Computed values

| Compound | Functional | Result |
|---|---|---|
| In_i in the a-Ti$_{0.50}$Si$_{0.50}$ layer of a contact to Si (site 2, coordination 2 Ti + 7 Si, sample 25) | HSE06 + SOC | segregation energy relative to the bulk -1.19 eV; shift in the Schottky barrier for electrons 0.188 eV |
| Ga-on-Si defect in atomic layer 3 (site 1, next to 4 Si atoms) of the Si/amorphous Ti$_{0.33}$Si$_{0.67}$ junction, sample 1 | r2SCAN (VASP, relaxed) | segregation energy relative to the bulk -0.38 eV; shift in the Schottky barrier for electrons 0.413 eV; volume increase due to the dopant 0.741 Å3 |
| Sn_Si defect at film site 11 of Si/a-Ti$_{0.62}$Si$_{0.38}$ interface sample 2 (coordination environment: 6 Ti, 2 Si) | HSE06 + SOC | segregation energy relative to the bulk 0.526 eV; shift in the Schottky barrier for electrons 0.0158 eV |
| Se for Si in plane 3 (site 4, with 4 Si as neighbours) at a contact of amorphous Ti0.50Si0.50 on Si, sample 14 | r2SCAN (VASP, relaxed) | segregation energy relative to the bulk -1.69 eV; shift in the Schottky barrier for electrons -0.338 eV; volume increase due to the dopant 8.05 Å3 |
| S for Si in plane 5 (site 3, with 1 Ge and 3 Si as neighbours) at a contact of amorphous Ti0.50(Si,Ge)0.50 on Si0.5Ge0.5, wide sample 3 | r2SCAN (VASP, unrelaxed) | segregation energy relative to the bulk -0.695 eV; shift in the Schottky barrier for electrons -0.628 eV |
| S_Si impurity at film site 1 in wide sample 4 of the Si/a-Ti$_{0.50}$Si$_{0.50}$ interface (local coordination 2 Ti + 4 Si) | HSE06 + SOC | segregation energy relative to the bulk -3.43 eV; shift in the Schottky barrier for electrons 0.0854 eV |
| Al-on-Si defect in atomic layer 3 (site 4, next to 4 Si atoms) of the Si/amorphous Ti$_{0.33}$Si$_{0.67}$ junction, sample 2 | HSE06 + SOC | segregation energy relative to the bulk -0.904 eV; shift in the Schottky barrier for electrons 0.553 eV |
| Sb_Si defect at film site 1 of Si/a-Ti$_{0.50}$Si$_{0.50}$ interface sample 15 (coordination environment: 3 Ti, 3 Si) | PET-MAD (a learned potential, unrelaxed) | segregation energy relative to the bulk -0.628 eV |
| Ga-doped a-Ti$_{0.33}$(Si,Ge)0.67/Si$_{0.5}$Ge$_{0.5}$ contact sample 3 (dopant on Si site 1, plane 3, coordination: 1 Ge + 3 Si) | r2SCAN (VASP, unrelaxed, k points: 6) | segregation energy relative to the bulk 0.204 eV; shift in the Schottky barrier for electrons 0.612 eV |
| Sb substituting for Ge in plane 2 of the Si$_{0.5}$Ge$_{0.5}$/amorphous Ti$_{0.50}$(Si,Ge)0.50 interface (site 3, coordinated by 4 Si, sample 15) | PET-MAD (a learned potential, unrelaxed) | segregation energy relative to the bulk -0.316 eV |
| P_Si impurity at film site 12 in wide sample 1 of the Si/a-Ti$_{0.50}$Si$_{0.50}$ interface (local coordination 7 Ti + 1 Si) | PET-MAD (a learned potential, unrelaxed) | segregation energy relative to the bulk -0.698 eV |
| B for Si in the film (site 4, with 3 Ti, 1 Ge and 2 Si as neighbours) at a contact of amorphous Ti0.50(Si,Ge)0.50 on Si0.5Ge0.5, wide sample 9 | HSE06 + SOC | segregation energy relative to the bulk -0.441 eV; shift in the Schottky barrier for electrons 0.0476 eV |
| Se-doped a-Ti$_{0.50}$(Si,Ge)0.50/Si$_{0.5}$Ge$_{0.5}$ contact (wide sample 3, dopant on Si site 3 in plane 3, coordination: 1 Ge + 3 Si) | r2SCAN (VASP, relaxed) | segregation energy relative to the bulk -1.24 eV; shift in the Schottky barrier for electrons -0.264 eV; volume increase due to the dopant 5.36 Å3 |
| As for Ge in plane 4 (site 4, with 3 Ge and 1 Si as neighbours) at a contact of amorphous Ti0.50(Si,Ge)0.50 on Si0.5Ge0.5, sample 2 | PET-MAD (a learned potential, unrelaxed) | segregation energy relative to the bulk 0.0259 eV |
| arsenic dopant replacing silicon at site 3 of atomic plane 5 (coordinated by 4 Si) at the interface between silicon and amorphous Ti$_{0.50}$Si$_{0.50}$, wide sample 2 | r2SCAN (VASP, relaxed, k points: 4) | segregation energy relative to the bulk -0.142 eV; shift in the Schottky barrier for electrons -0.306 eV; volume increase due to the dopant -0.0323 Å3 |
| B in a void of the film (site 1, with 1 Ti as neighbours) at a contact of amorphous Ti0.50Si0.50 on Si, sample 1 | PET-MAD (a learned potential, unrelaxed) | segregation energy relative to the bulk 1.23 eV |
| Ga for Si in plane 1 (site 1, with 2 Pt and 2 Si as neighbours) at a contact of amorphous Pt0.50Si0.50 on Si, sample 2 | PET-MAD (a learned potential, unrelaxed) | segregation energy relative to the bulk 0.161 eV |
| P-doped a-Ti$_{0.50}$(Si,Ge)0.50/Si$_{0.5}$Ge$_{0.5}$ contact sample 7 (dopant on Si site 1, plane 3, coordination: 3 Ge + 1 Si) | HSE06 + SOC | segregation energy relative to the bulk -0.7 eV; shift in the Schottky barrier for electrons -0.949 eV |
| In-doped a-Ni$_{0.50}$(Si,Ge)0.50/Si$_{0.5}$Ge$_{0.5}$ contact sample 3 (dopant on Si site 1, plane 5, coordination: 2 Ge + 2 Si) | r2SCAN (VASP, relaxed, k points: 4, spin orbit: False) | segregation energy relative to the bulk -0.0715 eV; shift in the Schottky barrier for electrons 0.226 eV; volume increase due to the dopant 8.50 Å3 |
| substitutional Al on Si site 10 (5 Pt neighbors) in the amorphous Pt$_{0.50}$Si$_{0.50}$ contact film on Si (sample 3) | PET-MAD (a learned potential, unrelaxed) | segregation energy relative to the bulk -1.22 eV |
| Sn-on-Si defect in atomic layer 4 (site 1, next to 4 Si atoms) of the Si/amorphous Hf$_{0.50}$Si$_{0.50}$ junction, sample 4 | r2SCAN (VASP, relaxed) | segregation energy relative to the bulk 0.161 eV; shift in the Schottky barrier for electrons 0.00181 eV; volume increase due to the dopant 7.59 Å3 |
| B for Si in plane 2 (site 1, with 4 Si as neighbours) at a contact of amorphous Ni0.50Si0.50 on Si, sample 2 | r2SCAN (VASP, relaxed) | segregation energy relative to the bulk -0.314 eV; shift in the Schottky barrier for electrons 0.294 eV; volume increase due to the dopant -8.28 Å3 |
| Sb-on-Si defect in atomic layer 3 (site 1, next to 4 Si atoms) of the Si/amorphous Ni$_{0.50}$Si$_{0.50}$ junction, sample 3 | HSE06 + SOC | segregation energy relative to the bulk -0.724 eV; shift in the Schottky barrier for electrons -0.945 eV |